{"compound": "SrCaAuAl", "space_group": "Amm2", "system": "(010) face, 4.4 Å thick", "method": "r2SCAN meta-GGA", "WF [eV]": 2.3}
{"compound": "Bi2Sb4Se3Te6", "space_group": "Cm", "method": "PET-MAD-S 1.6+D3(BJ) (machine-learned potential)", "E_form [eV/atom]": -0.3}
{"compound": "Cs2TcF6", "space_group": "P-3m1", "system": "(11-20) face, 12.4 Å thick", "method": "r2SCAN meta-GGA", "WF [eV]": 4.2}
{"compound": "Au2AgCuIn", "space_group": "R3m", "system": "(11-20) face, 7.4 Å thick", "method": "r2SCAN meta-GGA", "WF [eV]": 4.3}